Calculated properties

formula  symmetry  system  lab value  method  remark  result
Ni$_{2}$Cu$_{3}$Al$_{3}$  #189  (10$\bar{1}$0) slab, 5.6 Å thick film  -  PBEsol  -  calculated band gap E$_{g}$ 0.0 eV
B$_{2}$S$_{2}$O$_{9}$  -  neutral vacancy on the B sublattice (V$_{B}$) in a sheet, calculated in a cell of 52 atoms  -  HSE12s  -  calculated widest DOS gap near the Fermi level E$_{F}$ 4.563 eV; calculated highest occupied to lowest unoccupied eigenvalue gap 0.694 eV; total spin magnetic moment of the cell 3 Bohr magnetons; largest on-site spin moment 0.854 Bohr magnetons
Nb$_{3}$VAu$_{2}$  #38  -  -  PET-OMat-S (machine-learned potential)  -  formation energy -0.1 eV per atom
CuCd$_{2}$GaSe$_{4}$  #42  -  -  SCAN0  -  calculated band gap E$_{g}$ 2.2 eV
ferroelectric LiNbO$_{3}$  -  Si at the Li position (Si$_{Li}$), 25% Si doping  undoped LiNbO3 (R3c): optical gap 3.9 eV (single crystal)  PBEsol  -  calculated widest DOS gap near the Fermi level E$_{F}$ 3.184 eV; calculated highest occupied to lowest unoccupied eigenvalue gap 0.000 eV
Ni$_{3}$Fe  #123  (110) slab, 3.5 Å thick film  -  HSE06  -  magnetic moment 1.5 μB/atom
LuY3LaP5  Cm  -  -  r2SCAN  -  formation energy -1.8 eV per atom
In$_{4}$Bi$_{3}$  #148  neutral vacancy on the In sublattice (V$_{In}$) (site 2 of 3), calculated in a cell of 28 atoms  -  r2SCAN  -  mean radial shift ⟨Δr⟩ of the defect's first neighbours (negative if inward) 0.011 Å; maximum atomic displacement in the host lattice 0.729 Å
VSnPt$_{2}$Se$_{8}$  #12  freestanding sheet, layer count 2  -  BEEF-vdW  -  calculated band gap E$_{g}$ 0.2 eV
Y2Mo2O7  Fd-3m  Sr substituting for Y, 1 in 8  -  r2SCAN+D3(BJ)-ATM  doubtful: it includes the strain energy of another functional's geometry  energy of substitution 1.5 eV
ordered SrMg$_{0.25}$Zn$_{0.75}$  #25  Hf at the Sr position (Hf$_{Sr}$) (next to 2 Mg and 5 Zn), 1 out of 16  -  HSE06  -  energy of substitution 1.5 eV
InGa$_{2}$Al$_{3}$Sb$_{6}$  #146  -  -  PBEsol  doubtful: the gap is so narrow that the bands may be inverted  m$_{h}$* (harmonic average over directions) 0.090 m_0